DFT results

According to r²SCAN, KRhSnO4 (space group Imma, no. 74) has a hole effective mass along a of 3.1 m0, a hole effective mass along [010] of 12 m0 and an effective hole mass along the crystallographic c axis of 14 m0.
At the r2SCAN+rVV10 level, In2Te3 (space group Cc) shows a hole effective mass mh* at 3° from [001] of 0.26 m0, a hole effective mass at 3° from the normal to the bc plane of 1.1 m0 and a hole effective mass along [010] of 2.9 m0. When In2Te3 (α, F-43m) is measured, the hole mass is 1.23 m_e (334 K, Hall effect).
According to r2SCAN+U, GdV2O4 (space group C2) has a hole effective mass along a of 4.3 m0 and a hole effective mass along [010] of 21 m0.
At the r²SCAN level, CaCuScSe3 (space group P2_1/m, no. 11) shows a hole effective mass along [010] of 0.34 m0, an effective hole mass 19° away from the [101] direction of 3.2 m0 and an effective hole mass 13° away from the [10−1] direction of 14 m0.
According to r²SCAN, CaMnSn (space group P4/nmm, no. 129) has a m* of holes parallel to the (001) plane of 0.31 m0 and an effective hole mass along the crystallographic c axis of 9.1 m0.
At the r²SCAN level, Li8As2Po (space group Immm) shows a hole effective mass along a of 0.33 m0, a hole effective mass along [010] of 0.64 m0 and an effective hole mass along the crystallographic c axis of 1.5 m0.
According to r2SCAN+rVV10, La5GaSe8 (space group I-4, no. 82) has a m* of holes parallel to the (001) plane of 0.58 m0 and an effective hole mass along the crystallographic c axis of 3.6 m0.
At the r2SCAN+rVV10 level, CsBiSe2 (space group R-3m, no. 166) shows a m* of holes parallel to the (001) plane of 0.80 m0 and an effective hole mass along the crystallographic c axis of 2.1 m0.
According to r2SCAN+rVV10, C6H5Cl3Se (space group P-1, no. 2) has a hole effective mass along a of 1.3 m0 and a hole effective mass along [010] of 27 m0.
According to r2SCAN+rVV10, NaInTeS (space group Cc, no. 9) has a hole effective mass at 19 degrees from the direction perpendicular to the ab plane of 0.45 m0, a hole effective mass along [010] of 1.1 m0 and a hole effective mass at 19° from the a axis of 2.8 m0.
At the r2SCAN+rVV10 level, KTcBr5 (space group P-1, no. 2) shows an effective hole mass 13° away from the [110] direction of 1.7 m0 and an effective hole mass 15° away from the [1−10] direction of 2.5 m0.
According to r²SCAN, CoSi64 (space group R-3m, no. 166) has a m* of holes parallel to the (001) plane of 0.40 m0 and an effective hole mass along the crystallographic c axis of 2.5 m0.
According to r2SCAN+rVV10, CsLiMnSe2 (space group I-4m2, no. 119) has a m* of holes parallel to the (001) plane of 1.4 m0 and an effective hole mass along the crystallographic c axis of 0.81 m0.
According to r²SCAN, CaTiO3 (space group R-3c, no. 167) has a m* of holes parallel to the (001) plane of 2.3 m0 and an effective hole mass along the crystallographic c axis of 2.8 m0.
According to r2SCAN+rVV10, C19H14O2 (space group P-1, no. 2) has an effective hole mass 6° away from the [110] direction of 6.6 m0, an effective hole mass 8° away from the [1−10] direction of 15 m0 and a hole effective mass at 10 degrees from the direction perpendicular to the ab plane of 18 m0.
At the r2SCAN+rVV10 level, C6H5F (space group P4_32_12, no. 96) shows a m* of holes parallel to the (001) plane of 5.2 m0 and an effective hole mass along the crystallographic c axis of 4.4 m0.
At the r2SCAN+rVV10 level, C10H14 (space group P2_1/c, no. 14) shows an effective hole mass along the crystallographic c axis of 1.6 m0, a hole effective mass along [010] of 2.8 m0 and a mh* normal to the bc plane of 8.8 m0.
At the r2SCAN+rVV10 level, Rb2MgCdBi2 (space group P-4m2) shows a m* of holes parallel to the (001) plane of 0.28 m0 and an effective hole mass along the crystallographic c axis of 7.7 m0.
At the r²SCAN level, Ag4ZrS4 (space group I-42m, no. 121) shows a m* of holes parallel to the (001) plane of 1.3 m0 and an effective hole mass along the crystallographic c axis of 50 m0.
According to r2SCAN+rVV10, (C4H4N2)(C6H2O2F4) (space group P-1) has a hole effective mass along a of 3.3 m0.
At the r2SCAN+rVV10 level, K2Tl3Br5 (space group C2/m, no. 12) shows a hole effective mass at 6° from the a axis of 1.2 m0, a hole effective mass at 6 degrees from the direction perpendicular to the ab plane of 2.9 m0 and a hole effective mass along [010] of 4.1 m0.
According to r2SCAN+rVV10, C6H4Cl3CsN2O3 (space group P21/m) has a hole effective mass along [010] of 1.5 m0 and a hole effective mass along a of 2.5 m0.
According to r²SCAN, Eu3P3N7 (space group P2/c, no. 13) has a hole effective mass along a of 13 m0.
At the r²SCAN level, ZrO2 (space group C2/m) shows a hole effective mass at 10° from the normal to the bc plane of 1.5 m0, a hole effective mass along [010] of 2.9 m0 and a hole effective mass mh* at 10° from [001] of 7.0 m0.
At the r²SCAN level, α-BiB3O6 shows a hole effective mass at 3° from the a axis of 1.4 m0, a hole effective mass along [010] of 2.0 m0 and a hole effective mass at 3 degrees from the direction perpendicular to the ab plane of 23 m0.
At the r2SCAN+rVV10 level, AgBCl4 (space group P-42c, no. 112) shows a m* of holes parallel to the (001) plane of 3.2 m0 and an effective hole mass along the crystallographic c axis of 1.2 m0.
At the r2SCAN+rVV10 level, SrAuScTe3 (space group Pnma, no. 62) shows a hole effective mass along [010] of 0.18 m0, an effective hole mass along the crystallographic c axis of 0.81 m0 and a hole effective mass along a of 1.4 m0.
According to r2SCAN+U, Bi2FeTiO6 (space group Pm) has an effective hole mass 6° away from the [101] direction of 16 m0, a hole effective mass along [010] of 20 m0 and an effective hole mass 12° away from the [10−1] direction of 32 m0.
According to r²SCAN, CsRbAuF6 (space group Cm, no. 8) has a hole effective mass along [010] of 42 m0.
According to r²SCAN, PbPdUO6 (space group P-31c, no. 163) has a m* of holes parallel to the (001) plane of 2.0 m0 and an effective hole mass along the crystallographic c axis of 0.75 m0.
At the r2SCAN+rVV10 level, K3Au3Bi2 (space group R-3m, no. 166) shows a m* of holes parallel to the (001) plane of 0.57 m0 and an effective hole mass along the crystallographic c axis of 0.42 m0.
At the r²SCAN level, Na3As (space group P6_3cm, no. 185) shows a m* of holes parallel to the (001) plane of 1.4 m0 and an effective hole mass along the crystallographic c axis of 5.0 m0.